| compound | space group | theory | result |
|---|---|---|---|
| Y3Pt2CuAl3 | P-62m | MACE-MPA-0 (machine-learned potential) | isotropic shear modulus μ (Hill approximation) 41.66 GPa; modulus of elasticity (Hill average) 108.8 GPa; C11 135.9 GPa; C12 58.57 GPa; C13 81.53 GPa; C33 127.8 GPa |
| ordered K2S0.5Se0.5 | R-3m | DFT (PBEsol) | isotropic shear modulus μ (Hill approximation) 9.31 GPa; modulus of elasticity (Hill average) 23.96 GPa; C11 30.54 GPa; C12 12.38 GPa; C13 13.14 GPa |
| LaPtGa2Al | Imm2 | SevenNet-l3i5 (machine-learned potential) | isotropic shear modulus μ (Hill approximation) 18.76 GPa; modulus of elasticity (Hill average) 52.56 GPa; isotropic Poisson ratio (VRH) 0.401; aggregate compressional wave velocity VP 3.728 km/s; transverse elastic wave velocity in the polycrystal 1.517 km/s; ΘD (elastic) 187.2 K |
| Ba2Ag2O3 | C2/m | DFT (PBEsol) | isotropic shear modulus μ (Hill approximation) 17.36 GPa; modulus of elasticity (Hill average) 46.67 GPa; highest Γ-point phonon frequency of the simulation cell 612.4 cm-1; isotropic Poisson ratio (VRH) 0.345; aggregate compressional wave velocity VP 3.556 km/s; transverse elastic wave velocity in the polycrystal 1.731 km/s |
| Pd5PtAg2 | P2/m | PET-OMAD-S (machine-learned potential) | isotropic shear modulus μ (Hill approximation) 49.75 GPa; modulus of elasticity (Hill average) 136.3 GPa; highest Γ-point phonon frequency of the simulation cell 220.3 cm-1; mixing enthalpy with respect to R-3m Pt3Ag and R-3m Pd3Ag -11.62 meV atom⁻¹; isotropic Poisson ratio (VRH) 0.370; aggregate compressional wave velocity VP 4.297 km/s |
| ordered CsLi2P0.5Sb0.5 | Pmm2 | PBEsol+D3(BJ)+SOC | isotropic shear modulus μ (Hill approximation) 12.84 GPa; modulus of elasticity (Hill average) 32.32 GPa; isotropic Poisson ratio (VRH) 0.259; aggregate compressional wave velocity VP 3.293 km/s; transverse elastic wave velocity in the polycrystal 1.879 km/s |
| SrCu2Cd | R-3m | MACE-MPA-0 (machine-learned potential) | isotropic shear modulus μ (Hill approximation) 15.65 GPa; modulus of elasticity (Hill average) 40.98 GPa; C11 77.59 GPa; C12 48.11 GPa; C13 13.27 GPa; C33 44.95 GPa |
| Cs2NaCdF6 | Fm-3m | SevenNet-0 (machine-learned potential) | isotropic shear modulus μ (Hill approximation) 14.67 GPa; modulus of elasticity (Hill average) 37.98 GPa; isotropic Poisson ratio (VRH) 0.295; aggregate compressional wave velocity VP 3.374 km/s; transverse elastic wave velocity in the polycrystal 1.821 km/s; ΘD (elastic) 225.4 K |
| NiCu3Ag2 | P-3m1 | PET-OMat-S (machine-learned potential) | isotropic shear modulus μ (Hill approximation) 38.61 GPa; modulus of elasticity (Hill average) 105.1 GPa; C11 195.9 GPa; C12 102.9 GPa; C13 85.91 GPa; C33 196.8 GPa |
| ordered Sr0.5Ca0.5Zn2Bi2 | C2/m | SevenNet-l3i5 (machine-learned potential) | isotropic shear modulus μ (Hill approximation) 7.35 GPa; modulus of elasticity (Hill average) 20.53 GPa; highest Γ-point phonon frequency of the simulation cell 123.8 cm-1; mixing enthalpy with respect to P-3m1 CaZn2Bi2 and P-3m1 SrZn2Bi2 1.920 meV atom⁻¹; isotropic Poisson ratio (VRH) 0.396; aggregate compressional wave velocity VP 2.482 km/s |
| ordered Ba0.25Sr0.5Ca0.25Se | P2/m | PET-MAD-S 1.6+D3(BJ) (machine-learned potential) | isotropic shear modulus μ (Hill approximation) 30.38 GPa; modulus of elasticity (Hill average) 74.73 GPa; isotropic Poisson ratio (VRH) 0.230; aggregate compressional wave velocity VP 4.370 km/s; transverse elastic wave velocity in the polycrystal 2.588 km/s; ΘD (elastic) 272.9 K |
| ordered HfTa0.5Nb2.5S6 | P1 | PET-MAD-S 1.6 (machine-learned potential) | isotropic shear modulus μ (Hill approximation) 44.26 GPa; modulus of elasticity (Hill average) 108.5 GPa; highest Γ-point phonon frequency of the simulation cell 425.2 cm-1; isotropic Poisson ratio (VRH) 0.226; aggregate compressional wave velocity VP 4.788 km/s; transverse elastic wave velocity in the polycrystal 2.848 km/s |